Pb2TiSnO6 (No. 107); PW91 (remark: doubtful: it includes the strain energy of another functional's geometry); heat of formation -1.84 eV per atom
MgAl2TiO6 (P4/mmm); SCAN; heat of formation -2.70 eV per atom
Ga4Al4P7Sb (Pm); r2SCAN meta-GGA (remark: doubtful: it includes the strain energy of another functional's geometry); heat of formation -0.56 eV per atom
ZnSnO2 (No. 99); MACE-MPA-0 (machine-learned potential) (remark: doubtful: it includes the strain energy of another functional's geometry); heat of formation -1.25 eV per atom
Sr2ZrSnO6 (P4/mmm); DFT (PBEsol) (remark: doubtful: it includes the strain energy of another functional's geometry); heat of formation -2.77 eV per atom
ordered In0.5Al0.5Bi (No. 166); PET-OMAD-S (machine-learned potential); heat of formation 0.11 eV per atom
HfVTaN3 (No. 156); PET-OMat-S (machine-learned potential); heat of formation -1.25 eV per atom
Ta2Nb3CN4 (No. 156); r2SCAN meta-GGA (remark: doubtful: it includes the strain energy of another functional's geometry); heat of formation -1.17 eV per atom
Ca2HfZrO6 (P4/mmm); DFT-LDA (remark: doubtful: it includes the strain energy of another functional's geometry); heat of formation -3.65 eV per atom
TiAs (Fm-3m); DFT (PBEsol); heat of formation -0.88 eV per atom [lab value: TiAs (P63/mmc): formation enthalpy -35.8 kcal/mol, or -0.776 eV/atom (298 K)]
MnFeNi2 (No. 123); DFT-LDA (remark: doubtful: it includes the strain energy of another functional's geometry); heat of formation 0.16 eV per atom
BNO4 (No. 152); SevenNet-0 (machine-learned potential); heat of formation -0.66 eV per atom
Ba3Cu2As4 (No. 12); DFT (PBE); heat of formation -0.72 eV per atom
InSb-I; r²SCAN+rVV10; heat of formation -0.20 eV per atom [lab value: formation enthalpy -30.7 kJ/mol (ZnS type, 298 K)]
TiWRu3Ni3 (No. 25); DFT (PBE); heat of formation -0.19 eV per atom
BaPbTi2O6 (Amm2); r2SCAN meta-GGA (remark: doubtful: it includes the strain energy of another functional's geometry); heat of formation -2.99 eV per atom